DFT results

PBEsol on HSE06 geometries predicts that N on O's site in monoclinic ZrO2 [P21/c] (charge 0, spin 1/2, on the O site with 3 Zr at a mean 2.09 Å, about C1 symmetry, nucleus: O with 3 Zr at 2.05 to 2.16 Å, 2.83 Å from the atom with the most spin) (remark: this charge is never the stable one) has an isotropic ¹⁷O hyperfine coupling a of -6.56 MHz, an axial ¹⁷O hyperfine coupling b (A∥ = a + 2b) of -6.74 MHz, a quadrupole coupling eQVzz/h of ¹⁷O of -0.77 MHz and a net spin on the atom (in its Voronoi cell) of 0.043 electrons.